compound, space group, case, functional, remark, result
bare CoSi2(111) slab whose topmost trilayer is Si–Co–Si, -, "surface Si atom (bonded to 3 Co, and to Cl and Mo of the adsorbate; 0.3 Å above the adsorbate-free surface's top heavy atom) beside reacted MoCl5 (split into Cl3Mo (on Co and Si), Cl (on Co and Si) and Cl (on Si)), coverage 0.91 per nm²", r2SCAN on r2SCAN+rVV10 geometries, other products may be lower, "Bader charge of Si (ground state) 0.74 e; Bader charge of Si (with the core hole, counting its charge) -0.03 e"
clean Si(100)-p(2×2) with buckled dimers, -, "surface Si atom (bonded to 3 Si, and to C of the adsorbate; 0.4 Å below the adsorbate-free surface's top heavy atom; one of 2 alike) beside intact adsorbed MgCp2, coverage 0.85 per nm²", r2SCAN on r2SCAN+rVV10 geometries, "partly dissociated, with a bond stretched by over 18%", "Bader charge of Si (ground state) 0.20 e; Bader charge of Si (with the core hole, counting its charge) -0.83 e"
gaseous trichlorosilane (SiHCl3), -, "Si atom (bonded to H and 3 Cl), isolated molecule", r2SCAN on r2SCAN+rVV10 geometries, -, "Bader charge of Si (ground state) 2.84 e; Bader charge of Si (with the core hole, counting its charge) 2.21 e"
bare C54-TiSi2(001), -, "surface Si atom (bonded to 2 Si and 4 Ti, and to Sn of the adsorbate; 0.1 Å below the adsorbate-free surface's top heavy atom) beside reacted Sn(NMe2)4 (split into C2H6NSn (on Si and Ti), 2 × C2H6N (on Ti) and C2H6N (on Si)), coverage 0.64 per nm²", r2SCAN on r2SCAN+rVV10 geometries, "the thin slab distorts; the surface is metastable, as it has a lower form; other products may be lower", "Bader charge of Si (ground state) -0.72 e; Bader charge of Si (with the core hole, counting its charge) -1.25 e"
a-Si3N4 with 4.3 NH2/nm² and 4.3 NH/nm², -, "surface Si atom (bonded to 4 N; 3.6 Å below the adsorbate-free surface's top heavy atom) beside intact adsorbed RuO4, coverage 0.86 per nm²", r2SCAN on r2SCAN+rVV10 geometries, "one small patch, and a learned potential made the glass; the surface is metastable, as it has a lower form; a bond of the surface opens", "Bader charge of Si (ground state) 3.06 e; Bader charge of Si (with the core hole, counting its charge) 2.96 e"
"dried amorphous SiO2, with strained, exposed Si and 1.4 free OH per nm²", -, "Si atom (bonded to O and 3 C) of intact adsorbed SiMe3(OEt), coverage 0.69 per nm²", r2SCAN on r2SCAN+rVV10 geometries, "one small patch, and a learned potential made the glass; the surface is metastable, as it has a lower form", "Bader charge of Si (ground state) 2.86 e; Bader charge of Si (with the core hole, counting its charge) 2.05 e; adsorbate's gain of Bader electrons with the core hole (which overstates the charge transfer) 0.08"
"hydroxylated monoclinic ZrO2(-111), with 4.5 bridging OH per nm²", -, "Si atom (bonded to 2 N and 2 C) of intact adsorbed SiMe2(NMe2)2, coverage 0.75 per nm²", r2SCAN on r2SCAN+rVV10 geometries, a bond of the surface opens, "Bader charge of Si (ground state) 2.90 e; Bader charge of Si (with the core hole, counting its charge) 2.28 e; adsorbate's gain of Bader electrons with the core hole (which overstates the charge transfer) 0.14"
hydroxylated m-HfO2(-111) with terminal and bridging OH coverages of 2.3 and 2.3 nm⁻², -, "Si atom (bonded to 4 Cl, and to O of the surface) of intact adsorbed SiCl4, coverage 0.76 per nm²", r2SCAN on r2SCAN+rVV10 geometries, "at best metastable, as a reacted form is lower", "Bader charge of Si (ground state) 2.94 e; Bader charge of Si (with the core hole, counting its charge) 2.33 e; adsorbate's gain of Bader electrons with the core hole (which overstates the charge transfer) 0.29"
TaSi2 (tantalum disilicide), P6222, "substitutional Si on the Ta site at a stacking fault on the (0001) plane, with a shift of 1/6[2-1-10]", r2SCAN meta-GGA, -, Bader charge of Si (on the site nearest the fault plane) -0.18 e; distance from Si to its nearest atom (on the site nearest the fault plane) 2.351 Å; Bader charge of Si (far from the fault) -0.11 e; distance from Si to its nearest atom (far from the fault) 2.379 Å; relaxation volume (far from the fault) 1.0 Å³
Si2N2O, Cmc21, "Al on Si's site next to a vacancy of O, charge +1", r2SCAN meta-GGA, the vacancy's electrons may be shared out unevenly, Bader charge of Si (one atom 4.9 Å from the defect's centre) 3.12 e
clean amorphous InGaZnO4 surface, -, "Si atom (bonded to 3 Cl, and to O of the surface) of intact adsorbed SiHCl3, coverage 0.86 per nm²", r2SCAN on r2SCAN+rVV10 geometries, "one small patch, and a learned potential made the glass; partly dissociated, with a bond stretched by over 18%; at best metastable, as a reacted form is lower", "Bader charge of Si (ground state) 2.92 e; Bader charge of Si (with the core hole, counting its charge) 2.35 e; adsorbate's gain of Bader electrons with the core hole (which overstates the charge transfer) 0.59"
RuAl (ruthenium aluminide), Pm-3m, "vacancy-assisted silicon migration, on Al's site, paired with a vacancy of Al", r2SCAN meta-GGA, a structure wasn't relaxed in its final electronic state, Bader charge of Si (at the transition state) 0.57 e; magnetic moment of Si (at the transition state) 0.0 μB; relaxation volume (at the transition state) -0.9 Å³; shortest Si-Ru distance (at the transition state) 2.50 Å; shortest Si-Al distance (at the transition state) 2.96 Å
ZrSiO4, I41/amd, "Al on Si's site, charge -1, atom: Si with 4 O at 1.62 to 1.63 Å, 3.6 Å from the defect", r2SCAN meta-GGA, -, Bader charge of Si (ground state) 3.18 e; change in the Bader charge of Si (from the perfect crystal) -0.01 e
TaC, Fm-3m, Si migration by the interstitial mechanism, r2SCAN meta-GGA, -, Bader charge of Si (in the lowest state) 2.58 e; magnetic moment of Si (in the lowest state) 0.0 μB; relaxation volume (in the lowest state) 17.2 Å³; shortest Si-C distance (in the lowest state) 1.85 Å; shortest Si-Ta distance (in the lowest state) 2.35 Å
(2×1)-reconstructed Si0.5Ge0.5(100) with each dimer atom capped by a single H, -, "surface Si atom (bonded to Si and Ge, and to 2 O of the adsorbate; 0.1 Å above the adsorbate-free surface's top heavy atom) beside reacted H2O2 (split into 2 × OH (on Si)), coverage 0.82 per nm²", r2SCAN on r2SCAN+rVV10 geometries, one random arrangement of the alloy; other products may be lower, "Bader charge of Si (ground state) 1.84 e; Bader charge of Si (with the core hole, counting its charge) 1.17 e"
"NiSi(010) (clean surface, Pnma indexing, b = shortest axis)", -, "surface Si atom (bonded to 4 Ni and Si, and to Cl of the adsorbate; level with the adsorbate-free surface's top heavy atom; one of 2 alike) beside intact adsorbed TiCl4, coverage 0.89 per nm²", r2SCAN on r2SCAN+rVV10 geometries, "the thin slab distorts; the surface is metastable, as it has a lower form; may be in another magnetic state; at best metastable, as a reacted form is lower", "Bader charge of Si (ground state) 0.71 e; Bader charge of Si (with the core hole, counting its charge) -0.05 e; range of the initial-state Si 2p3/2 shifts over the like atoms (highest less lowest) 0.11 eV"
amorphous Al2O3 with 7.2 OH per nm², -, "Si atom (bonded to O and 3 C) of intact adsorbed SiMe3(OH), coverage 0.90 per nm²", r2SCAN on r2SCAN+rVV10 geometries, "one small patch, and a learned potential made the glass; the surface is metastable, as it has a lower form", "Bader charge of Si (ground state) 2.90 e; Bader charge of Si (with the core hole, counting its charge) 2.17 e; adsorbate's gain of Bader electrons with the core hole (which overstates the charge transfer) 0.09"
anatase TiO2(001) hydroxylated to 4.7 terminal OH groups/nm², -, "Si atom (in C6H19N2Si, which has no bond to the surface; bonded to 2 N and 2 C) of reacted SiMe2(NMe2)2 (turned into C6H19N2Si (with H from the slab, with no bond to the surface)), coverage 0.78 per nm²", r2SCAN on r2SCAN+rVV10 geometries, the real surface's full reconstruction is left out; other products may be lower, "Bader charge of Si (ground state) 2.91 e; Bader charge of Si (with the core hole, counting its charge) 2.34 e; adsorbate's gain of Bader electrons with the core hole (which overstates the charge transfer) 0.07"
Mo2N, I41/amd, interstitial Si, r2SCAN meta-GGA, -, Bader charge of Si -0.12 e; magnetic moment of Si 0.0 μB; relaxation volume 17.5 Å³; shortest Si-Mo distance 2.26 Å; shortest Si-N distance 2.86 Å
4H-SiC, P63mc, "O on C's site next to P on C's site, 4H polytype, charge +1, on the C site with 4 Si at 1.89 Å", r2SCAN meta-GGA, -, Bader charge of Si (one atom 3.3 Å from the defect's centre) 2.20 e; Bader charge of C (one atom 3.3 Å from the defect's centre) -2.71 e; Bader charge of C (one atom 3.4 Å from the defect's centre) -2.70 e; Bader charge of Si (one atom 3.6 Å from the defect's centre) 2.65 e; Bader charge of C (mean over 2 atoms 3.9 Å from the defect's centre) -2.75 e; Bader charge of C (mean over 2 atoms 4.0 Å from the defect's centre) -2.73 e
hafnon (hafnium silicate), -, "V_O-V_O associate, charge 0", r2SCAN meta-GGA, the vacancy's electrons may be shared out unevenly, Bader charge of Si (one atom 0.9 Å from the defect's centre) 0.86 e; Bader charge of Hf (one atom 1.9 Å from the defect's centre) 2.46 e; Bader charge of O (mean over 2 atoms 2.4 Å from the defect's centre) -1.47 e; Bader charge of O (mean over 2 atoms 2.5 Å from the defect's centre) -1.49 e; Bader charge of O (mean over 2 atoms 3.1 Å from the defect's centre) -1.49 e; Bader charge of Hf (mean over 2 atoms 3.3 Å from the defect's centre) 2.59 e
amorphous SiO2 capacitor with Ru(0001) electrodes and 1.1 excess O atoms per nm², -, Si atom (bonded to 3 O at 1.65 to 1.73 Å and 1 Ru at 2.34 Å; 2.1 Å into the amorphous SiO2 from the electrode's outer plane) in a stack, r2SCAN meta-GGA, one small model of the interface, Bader charge of Si (ground state) 2.45 e; gain of electrons on the atom with a core hole (in the bands within about 1 eV of the Fermi level) 0.02
an extra Si atom in amorphous Ru70Ta30, -, "relaxed from the largest voids, mean over sites", r2SCAN meta-GGA, a learned potential made the glass, Bader charge of Si (at the easiest hop's saddle) 0.36 e; Bader volume of Si (at the easiest hop's saddle) 11.5 Å³; magnetic moment of Si (at the easiest hop's saddle) 0.0 μB; distance from Si to its nearest atom (at the easiest hop's saddle) 2.33 Å
"Ru(0001), with a quarter layer of O in hcp hollows (2×2)", -, "Si atom (bonded to N and 3 C; one of 2 alike) of intact adsorbed SiMe3(NHSiMe3), coverage 0.99 per nm²", r2SCAN on r2SCAN+rVV10 geometries, -, Bader charge of Si (ground state) 2.87 e
"O-covered Ir(111) (0.25 ML, fcc sites, 2×2)", -, "Si atom (in SiH; bonded to H, and to O and 2 Ir of the surface) of reacted SiH2 (split into SiH (on Ir and O) and H (on Ir)), coverage 0.98 per nm²", r2SCAN on r2SCAN+rVV10 geometries, other products may be lower, "Bader charge of Si (ground state) 2.44 e; Bader charge of Si (with the core hole, counting its charge) 1.49 e; adsorbate's gain of Bader electrons with the core hole (which overstates the charge transfer) 1.63"
gaseous bis(dimethylamino)silane (SiH2(NMe2)2), -, "Si atom (bonded to 2 H and 2 N), isolated molecule", r2SCAN on r2SCAN+rVV10 geometries, -, "Bader charge of Si (ground state) 2.86 e; Bader charge of Si (with the core hole, counting its charge) 2.44 e"